Calculations on a neutral native O interstitial in FeO4Ta (P2_1/c) (periodic cell with 36 atoms) with PBE yield a total spin moment per cell of 0.033 Bohr magnetons and a maximum spin magnetic moment on a single atom of 3.793 Bohr magnetons.
With LDA, we obtain for neutral Li at an interstitial site in Al2AsP (P-4m2) (periodic cell with 64 atoms) a largest displacement of a host atom of 0.077 Å.
Calculations on a Na-on-Hf substitution in C3HfNZr3 (R3m) (on 1 of 4 sublattice sites) with r²SCAN yield a density of states within about 0.4 eV of the Fermi energy of 0.148 states/eV per atom.
Calculations on BaO6SrTi2 (Fm-3m) with revPBE (remark: doubtful: it includes the strain energy of another functional's geometry) yield a formation energy referenced to the Pm-3m phases of SrTiO3 and BaTiO3 of 5.718 meV atom⁻¹.
With MACE-MPA-0+D3(BJ) (machine-learned potential), we obtain for a neutral native Al interstitial in Al3As5Ga3Sb (P3m1) (36-atom cell, μ_i = μ_i(pure element)) a defect formation enthalpy ΔH_f of 1.68 eV.
With HSE06, we obtain for the neutral Sb vacancy in Al2AsSb (P3m1) (periodic cell with 36 atoms) a calculated widest gap in the density of states around E_F of 0.685 eV and a calculated highest occupied to lowest unoccupied eigenvalue gap of 0.000 eV.
With PBE, we obtain for MnO3Zr (R3c) (remark: not the ground state) a maximum spin magnetic moment on a single atom of 4.429 Bohr magnetons.
Calculations on AlInN3Sc (P3m1) with LDA yield an a-axis lattice constant of 3.099 Å and a lattice constant c of 7.553 Å.